ωB97M-V//ωB97X-D3(BJ) gives the reactant complex of the gas-phase abstraction Rh(MeCp)(chd) + O → Rh(cyclo[C(CH2)CHCHCHCH])(chd) + OH (triplet; chd: 1,3-cyclohexadiene) (remark: not checked against measurements) a 298 K enthalpy referenced to the isolated reactants of -174.8 kJ mol⁻¹.

RPBE gives O diffusion along the coincidence interface of Mo(110) with Si-terminated 3C-SiC(111) (commensurate 6:5 interface supercell, rotated 19.5°, SiC strained 2.3%/0.2%) (remark: the same calculation in r2SCAN missed its lab check; an idealized interface) an activation energy for diffusion along [-111] (including any defect formation energy) of 1.50 eV and an activation energy for diffusion along [1-12] (including any defect formation energy) of 1.62 eV.

PBEsol on r²SCAN+rVV10 geometries gives a slab model of the tetragonal Hf<sub>0.5</sub>Zr<sub>0.5</sub>O<sub>2</sub> (110) surface (P42/nmc, free-standing, 6 cation layers) (hkl for a 3.6 × 3.6 × 5.2 Å cell, Hf/Zr planes alternating, 1 × (O → NH) per face per 26 Å²) (remark: not checked against measurements; the bare film is only metastable; it may have no barrier to the lower form; only metastable) a total-energy change per substitution of NH for O on the bare film, with uptake of NH<sub>3</sub> and release of H<sub>2</sub>O (negative when energetically favoured) of 0.839 eV.

PBEsol on r²SCAN geometries gives In diffusion via vacancies in cobalt disilicide (space group #225) (substitutional on the Si site, paired with V_Si) (remark: the same calculation in r2SCAN missed its lab check; may not be converged with the cell's size) an extrinsic diffusion activation energy (fixed vacancy concentration) of 0.89 eV.